Calculated properties

1. methylated a-SiO<sub>2</sub> slab modeling SiOCH, bearing 2.8 Si-CH<sub>3</sub> groups and 1.4 OH groups per nm², trimethylamine adsorbed, supercell area of 1.45 nm²: r2SCAN+rVV10 (remark: one patch of a glass that a learned potential made; the slab may have a lower form) change in the cell's dipole moment on adsorption (positive if its positive end points outward) 0.23 e Å, ΔE<sub>ZPE</sub> of adsorption 0.04 eV, harmonic-limit adsorption entropy at 250 °C, 1 bar -152 J/(mol K)